crystal, system, theory, softest optical mode frequency at q = 0 (negative if unstable) [1/cm]
δ-HfN, +5.4% shear strain between [001] and [110], HSE06, 504.2